Computed values

When SrCa4 in P63/mmc is calculated with r2SCAN+rVV10 (remark: the magnetic order is undecided), the volume magnetization μ0M is 0.03 T.

When LiCo2O4 in P2/m is calculated with r2SCAN (remark: the magnetic order is undecided), the volume magnetization μ0M is 0.00 T, the absolute spin polarisation at the Fermi level is 0.0 % and the energetic preference for ferromagnetism over the lowest-lying alternative ordering is -1.4 meV per magnetic atom.

We ran r2SCAN+U on CuCo3O4 in C2/m and found that its volume magnetization μ0M is 0.30 T and its energetic preference for ferromagnetism over the lowest-lying alternative ordering is -30 meV per magnetic atom.

When TaSeS in P63mc is calculated with r2SCAN (remark: the magnetic order is undecided), the volume magnetization μ0M is 0.00 T, the absolute spin polarisation at the Fermi level is 0.0 % and the energetic preference for ferromagnetism over the lowest-lying alternative ordering is -1 meV per magnetic atom.

When CaMn2P2 in P-3m1 is calculated with r2SCAN+rVV10, the volume magnetization μ0M is 0.00 T and the energetic preference for ferromagnetism over the lowest-lying alternative ordering is -416 meV per magnetic atom.

When MgCo3SiB in P-62m is calculated with r2SCAN (remark: the magnetic order is undecided), the volume magnetization μ0M is 0.00 T and the absolute spin polarisation at the Fermi level is 0.0 %.